Simulation summary

1. SrCaLi2P2 (P-3m1): PBEsol low-frequency dielectric constant 27.3
2. PtAu (P4/nmm): EAM (force field) cell volume per atom 17.0 Å^3/atom
3. Li2MgSnS4 (P2/m): PBEsol electron effective mass 0.45 mₑ
4. TaNbCo2Si2 (P-4m2): PBEsol+DMFT maximum dynamically screened moment of a d shell in the paramagnetic state 0.050 Bohr magnetons, maximum instantaneous local moment of a d shell 1.714 Bohr magnetons
5. SrCaCl2 (R-3m): LDA formation energy from the elements -1.92 eV per atom
6. Sr4GeSe5 (I4): HSEsol cell volume per atom 28.7 Å^3/atom
7. Sr3BaS4 (Cmmm): SCAN+rVV10 direction-averaged hole mass mh (harmonic mean) 0.571 mₑ
8. In5AsSb4 (I-4): r²SCAN+rVV10 formation energy from the elements -0.23 eV per atom
9. AuCrO2 (Cmcm): PBEsol+U electron effective mass 0.85 mₑ
10. Hf2TiTe6 (P-3m1): BEEF-vdW average DOS within approximately ±0.2 eV of the Fermi level 0.369 states/eV per atom
11. CaPd2PSi (I4mm): PBEsol average DOS within approximately ±0.2 eV of the Fermi level 0.444 states/eV per atom, G_VRH 46.72 GPa, Young's modulus (Voigt–Reuss–Hill average) 124.6 GPa, elastic stiffness coefficient c11 189.8 GPa, elastic stiffness coefficient c12 58.97 GPa, elastic stiffness coefficient c13 108.5 GPa
12. NbTa2Mo3 (Cmm2): PBEsol formation energy from the elements -0.05 eV per atom
13. AuCu4In (F-43m): r2SCAN cell length a 6.957 Å, ρ_calc 11.16 g/cc, average nearest-neighbor distance 2.600 Å
14. YScS4 (P-1): BEEF-vdW cell volume per atom 21.6 Å^3/atom
15. Al5N2P3 (R3m), uniaxial [11-20] strain of -0.8%: HSE06 calculated direct band gap 0.510 eV, E_strained − E_unstrained 0.480 meV/atom, uniaxial stress σ (positive in tension) -1.217 GPa
16. SrCa3Ru4P4 (I4mm): PBEsol vt (polycrystal) 2.817 km/s, Debye temperature from elastic constants 334.7 K